Simulation summary

We ran PBEsol on BiZr(001) in P4/nmm (thickness t = 12.5 Å) and found that its DOS near E_F (about ±0.2 eV) is 0.637 states/eV per atom. When Al5Ni(10-10) in P-3m1 (thickness t = 4.9 Å) is calculated with PBEsol (remark: doubtful), the DOS near E_F (about ±0.2 eV) is 0.472 states/eV per atom.